DFT results

With HSE06, we obtain for Zn replacing Bi (ZnBi) in a sheet of BiSbSeTe₂ (substitution level 1/4) a theoretical largest eigenvalue gap in the neighborhood of the Fermi level of 0.956 eV and a theoretical HOMO-LUMO gap of 0.000 eV. Calculations on WMoSeTe3 (space group P3m1) with HSE06 yield a theoretical largest eigenvalue gap in the neighborhood of the Fermi level of 1.117 eV and a theoretical HOMO-LUMO gap of 1.117 eV. With PBEsol, we obtain for Ge6TeSe5 (space group Cm) a theoretical largest eigenvalue gap in the neighborhood of the Fermi level of 0.286 eV and a theoretical HOMO-LUMO gap of 0.286 eV. Calculations on Al₂GaP₃ (space group No. 44) (biaxial ε_∥ = -2% in (100) ∥ {110}_cubic) with PBEsol+D3 yield a theoretical largest eigenvalue gap in the neighborhood of the Fermi level of 1.137 eV and a theoretical HOMO-LUMO gap of 1.137 eV. With HSE06@PBE, we obtain for In replacing Al (InAl) in zincblende aluminum monophosphide (space group No. 216) (substitution level 1/16) a theoretical largest eigenvalue gap in the neighborhood of the Fermi level of 2.300 eV and a theoretical HOMO-LUMO gap of 2.300 eV. In experiments on undoped AlP (zincblende, F-43m), the band gap is 2.45 eV (298 K, indirect). Calculations on As replacing Te (AsTe) in a sheet of Sb₂Se₂Te (substitution level 1/7) with HSE06 (remark: doubtful: the k-mesh, or the interpolation on it, may be too coarse) yield a theoretical largest eigenvalue gap in the neighborhood of the Fermi level of 0.876 eV, a total spin magnetic moment of the cell of 1 μB and a largest local spin magnetic moment μ_spin of 0.086 μB. With PBEsol, we obtain for a neutral Hf vacancy (VHf) in HfSnO₄ (space group No. 65) (cell size N_atoms = 24) a theoretical largest eigenvalue gap in the neighborhood of the Fermi level of 2.507 eV and a theoretical HOMO-LUMO gap of 0.000 eV. Calculations on Si replacing Hf (SiHf) in t-hafnium(IV) oxide (substitution level 1/8) with LDA yield a theoretical largest eigenvalue gap in the neighborhood of the Fermi level of 4.140 eV and a theoretical HOMO-LUMO gap of 4.140 eV. In experiments on undoped HfO2 (monoclinic, P21/c), the band gap is 5.8 eV. With HSE06@PBE, we obtain for Ge replacing Sn (GeSn) in dibarium stannate (space group No. 139) (substitution level 1/5) a theoretical largest eigenvalue gap in the neighborhood of the Fermi level of 3.836 eV and a theoretical HOMO-LUMO gap of 3.836 eV. Calculations on ordered Si₀.₅Ge₀.₅ (space group No. 166) with PBE0@PBE yield a theoretical largest eigenvalue gap in the neighborhood of the Fermi level of 1.551 eV and a theoretical HOMO-LUMO gap of 1.551 eV. In experiments on Si0.5Ge0.5 (alloy, amorphous), the optical gap is 1.45 eV (film, hydrogenated a-Si,Ge:H, about 50 at.% Ge, glow discharge, Tauc plot). With PBEsol, we obtain for SnHfSiGeO₈ (space group No. 44) a theoretical largest eigenvalue gap in the neighborhood of the Fermi level of 1.959 eV and a theoretical HOMO-LUMO gap of 1.959 eV. With HSE06@PBE, we obtain for GeSSe (space group No. 9) a theoretical largest eigenvalue gap in the neighborhood of the Fermi level of 2.780 eV and a theoretical HOMO-LUMO gap of 2.780 eV. Calculations on marcasite ferrous disulfide with HSE06 yield a theoretical largest eigenvalue gap in the neighborhood of the Fermi level of 2.310 eV and a theoretical HOMO-LUMO gap of 2.310 eV. With HSE06, we obtain for In2Ga2AlAs5 (space group R3m) a theoretical largest eigenvalue gap in the neighborhood of the Fermi level of 0.580 eV and a theoretical HOMO-LUMO gap of 0.580 eV. With PW91, we obtain for a neutral Si-on-C antisite (next to 1 Hf and 3 Si) in HfSi4C5 (space group I-4) (40-atom cell) a theoretical largest eigenvalue gap in the neighborhood of the Fermi level of 1.091 eV and a theoretical HOMO-LUMO gap of 1.091 eV. With HSE06@PBE, we obtain for Cd replacing Mg (CdMg) in a sheet of MgH₂O₂ (substitution level 1/7) a theoretical largest eigenvalue gap in the neighborhood of the Fermi level of 4.560 eV and a theoretical HOMO-LUMO gap of 4.560 eV. Calculations on Li substituting for Zn in Mg3Zn2O5 (space group C2/m) (1 in 6) with PBEsol yield a theoretical largest eigenvalue gap in the neighborhood of the Fermi level of 3.014 eV and a theoretical HOMO-LUMO gap of 0.000 eV. Calculations on neutral H in an interstitial position (Hᵢ) in ordered Mg₀.₅Zn₀.₅O (space group No. 166) (cell size N_atoms = 28) with SCAN yield a theoretical largest eigenvalue gap in the neighborhood of the Fermi level of 3.027 eV and a theoretical HOMO-LUMO gap of 0.000 eV. As measured, Mg0.5Zn0.5O (alloy) has a band gap of 4.5 eV (film). Calculations on Cl substituting for Se (site 3 of 4) in TiSnSe4 (space group P3m1) (1 in 16) with HSE06 yield a theoretical largest eigenvalue gap in the neighborhood of the Fermi level of 0.681 eV and a theoretical HOMO-LUMO gap of 0.000 eV. With PBE, we obtain for ordered Sc₀.₆Al₀.₂In₀.₂N (space group No. 8) a theoretical largest eigenvalue gap in the neighborhood of the Fermi level of 1.257 eV and a theoretical HOMO-LUMO gap of 1.257 eV. With HSE03, we obtain for ordered MgSe₀.₂₅Te₀.₇₅ (space group No. 156) (with -1% equibiaxial strain parallel to (0001) in the ordered crystal's frame) a theoretical largest eigenvalue gap in the neighborhood of the Fermi level of 2.712 eV and a theoretical HOMO-LUMO gap of 2.712 eV. Calculations on cassiterite (tin(IV) oxide) with HSE06@PBE yield a theoretical largest eigenvalue gap in the neighborhood of the Fermi level of 2.426 eV and a theoretical HOMO-LUMO gap of 2.426 eV. In the lab, it shows a band gap of 3.5 eV (approximate). Calculations on As replacing Te (AsTe) in rocksalt lead monotelluride (substitution level 1/16) with r²SCAN yield a theoretical largest eigenvalue gap in the neighborhood of the Fermi level of 0.927 eV and a theoretical HOMO-LUMO gap of 0.000 eV. When undoped PbTe (NaCl type, Fm-3m) is measured, the band gap is 0.29 eV (at L). With LDA, we obtain for a neutral Ge-on-Si antisite (GeSi) (site 1 of 2) in GeSi₂N₄ (space group No. 9) (cell size N_atoms = 28) a theoretical largest eigenvalue gap in the neighborhood of the Fermi level of 2.988 eV and a theoretical HOMO-LUMO gap of 2.988 eV. Calculations on S replacing Cl (SCl) in anhydrous magnesium chloride (space group No. 136) ((001)-oriented, in-plane biaxial strain of -1%, 1 of 16 sites doped) with HSE06@PBE yield a theoretical largest eigenvalue gap in the neighborhood of the Fermi level of 3.155 eV, a theoretical HOMO-LUMO gap of 2.454 eV, a total spin magnetic moment of the cell of 1 μB and a largest local spin magnetic moment μ_spin of 0.454 μB. Measurements on undoped MgCl2 (R-3m) find a band gap of 9.2 eV. With PBE0, we obtain for neutral O in an interstitial position (Oᵢ) in aluminium nitride (cell size N_atoms = 36) a theoretical largest eigenvalue gap in the neighborhood of the Fermi level of 6.268 eV and a theoretical HOMO-LUMO gap of 6.268 eV. Experimentally, undoped AlN (wurtzite, P63mc) has a band gap of 6.2 eV (300 K, direct). With GFN1-xTB (tight binding), we obtain for Nb substituting for Mo in WMoSSe3 (space group P3m1) (1 in 4) a theoretical largest eigenvalue gap in the neighborhood of the Fermi level of 1.097 eV and a theoretical HOMO-LUMO gap of 0.000 eV. With rVV10, we obtain for Cr substituting for W (site 3 of 4) in W4SeTe7 (space group Pm) (12.5% Cr) (remark: doubtful) a theoretical largest eigenvalue gap in the neighborhood of the Fermi level of 0.469 eV and a theoretical HOMO-LUMO gap of 0.469 eV. With r²SCAN, we obtain for a neutral Y vacancy (VY) (site 2 of 2) in Y₃Sc₄N₇ (space group No. 12) (cell size N_atoms = 42) (remark: doubtful: the moment doesn't fit the electron count, so bands are partly filled on this k-mesh) a theoretical largest eigenvalue gap in the neighborhood of the Fermi level of 0.832 eV and a theoretical HOMO-LUMO gap of 0.000 eV. Calculations on a neutral Ga-on-In antisite (GaIn) (site 1 of 3) in ordered In₁.₅Ga₀.₅O₃ (space group No. 146) (cell size N_atoms = 40) with HSE03 yield a theoretical largest eigenvalue gap in the neighborhood of the Fermi level of 2.707 eV and a theoretical HOMO-LUMO gap of 2.707 eV. Calculations on a neutral H interstitial in ScAlO3 (space group R3c) (70-atom cell) with PBE0 yield a theoretical largest eigenvalue gap in the neighborhood of the Fermi level of 6.278 eV, a theoretical HOMO-LUMO gap of 1.042 eV, a total spin magnetic moment of the cell of 1 μB and a largest local spin magnetic moment μ_spin of 0.239 μB. With PBEsol, we obtain for BiGa₂Se₄ (space group No. 126) a theoretical largest eigenvalue gap in the neighborhood of the Fermi level of 1.801 eV and a theoretical HOMO-LUMO gap of 1.801 eV.